Computed values

Ba2 Bi3 Pt1 [Fmmm]
functional: r2SCAN+rVV10
mean Bader basin volume V<sub>Bader</sub> of Ba: 29.7 Å³
mean Bader basin volume V<sub>Bader</sub> of Pt: 33.2 Å³
mean Bader basin volume V<sub>Bader</sub> of Bi: 39.9 Å³

Cr2 Mn1 Na3 Se6 [C2/m]
functional: r²SCAN
mean Bader basin volume V<sub>Bader</sub> of Na: 9.4 Å³
mean Bader basin volume V<sub>Bader</sub> of Mn: 11.4 Å³
mean Bader basin volume V<sub>Bader</sub> of Cr: 10.9 Å³
mean Bader basin volume V<sub>Bader</sub> of Se: 31.7 Å³

Rb4Fe3F12 [C2/m]
functional: r2SCAN+U
mean Bader basin volume V<sub>Bader</sub> of Rb: 22.7 Å³
mean Bader basin volume V<sub>Bader</sub> of Fe: 8.2 Å³
mean Bader basin volume V<sub>Bader</sub> of F: 14.2 Å³

Au1 La2 [C2/m]
functional: r²SCAN
mean Bader basin volume V<sub>Bader</sub> of La: 29.7 Å³
mean Bader basin volume V<sub>Bader</sub> of Au: 32.3 Å³

Ir1 Mg1 O6 Ta1 [P4<sub>2</sub>nm]
functional: r²SCAN
mean Bader basin volume V<sub>Bader</sub> of Mg: 4.6 Å³
mean Bader basin volume V<sub>Bader</sub> of Ir: 11.3 Å³
mean Bader basin volume V<sub>Bader</sub> of Ta: 9.1 Å³
mean Bader basin volume V<sub>Bader</sub> of O: 12.5 Å³

C<sub>8</sub>H<sub>10</sub>N<sub>4</sub>O<sub>2</sub> [P-1]
functional: r2SCAN+rVV10
mean Bader basin volume V<sub>Bader</sub> of C: 9.7 Å³
mean Bader basin volume V<sub>Bader</sub> of H: 5.7 Å³
mean Bader basin volume V<sub>Bader</sub> of O: 16.3 Å³
mean Bader basin volume V<sub>Bader</sub> of N: 10.8 Å³

Cu8 Zr3 [Pnma]
functional: r²SCAN
mean Bader basin volume V<sub>Bader</sub> of Zr: 14.3 Å³
mean Bader basin volume V<sub>Bader</sub> of Cu: 14.3 Å³

Bi1 Li1 S3 Sr1 [P2<sub>1</sub>/m]
functional: r²SCAN
mean Bader basin volume V<sub>Bader</sub> of Li: 3.3 Å³
mean Bader basin volume V<sub>Bader</sub> of Sr: 19.5 Å³
mean Bader basin volume V<sub>Bader</sub> of Bi: 21.9 Å³
mean Bader basin volume V<sub>Bader</sub> of S: 32.7 Å³

Ge4 Rh6 Sm1 [P-6m2]
functional: r²SCAN
mean Bader basin volume V<sub>Bader</sub> of Sm: 17.4 Å³
mean Bader basin volume V<sub>Bader</sub> of Rh: 16.6 Å³
mean Bader basin volume V<sub>Bader</sub> of Ge: 13.3 Å³

RbZn2MnCl8 [P-1]
functional: r2SCAN+U+rVV10
mean Bader basin volume V<sub>Bader</sub> of Rb: 28.7 Å³
mean Bader basin volume V<sub>Bader</sub> of Zn: 12.4 Å³
mean Bader basin volume V<sub>Bader</sub> of Mn: 9.6 Å³
mean Bader basin volume V<sub>Bader</sub> of Cl: 28.6 Å³

Ba1 F10 Te2 [C2/c]
functional: r2SCAN+rVV10
mean Bader basin volume V<sub>Bader</sub> of Ba: 22.9 Å³
mean Bader basin volume V<sub>Bader</sub> of Te: 15.1 Å³
mean Bader basin volume V<sub>Bader</sub> of F: 13.8 Å³

Al3 C3 Nb4 Y2 [C2/c]
functional: r²SCAN
mean Bader basin volume V<sub>Bader</sub> of Y: 15.1 Å³
mean Bader basin volume V<sub>Bader</sub> of Nb: 15.2 Å³
mean Bader basin volume V<sub>Bader</sub> of Al: 21.7 Å³
mean Bader basin volume V<sub>Bader</sub> of C: 12.9 Å³

Cs4 Ir1 O4 [C2/m]
functional: r²SCAN
mean Bader basin volume V<sub>Bader</sub> of Cs: 34.7 Å³
mean Bader basin volume V<sub>Bader</sub> of Ir: 20.2 Å³
mean Bader basin volume V<sub>Bader</sub> of O: 16.1 Å³

Ca1 Cu2 La2 O6 [I4/mmm]
functional: r²SCAN
mean Bader basin volume V<sub>Bader</sub> of Ca: 11.0 Å³
mean Bader basin volume V<sub>Bader</sub> of La: 18.0 Å³
mean Bader basin volume V<sub>Bader</sub> of Cu: 9.6 Å³
mean Bader basin volume V<sub>Bader</sub> of O: 12.4 Å³

Mg2AuZn [P4/mmm]
functional: r²SCAN
mean Bader basin volume V<sub>Bader</sub> of Mg: 6.0 Å³
mean Bader basin volume V<sub>Bader</sub> of Au: 31.0 Å³
mean Bader basin volume V<sub>Bader</sub> of Zn: 26.7 Å³

Ce2 Se4 U1 [I-42d]
functional: r2SCAN+rVV10
mean Bader basin volume V<sub>Bader</sub> of Ce: 20.8 Å³
mean Bader basin volume V<sub>Bader</sub> of U: 22.3 Å³
mean Bader basin volume V<sub>Bader</sub> of Se: 28.4 Å³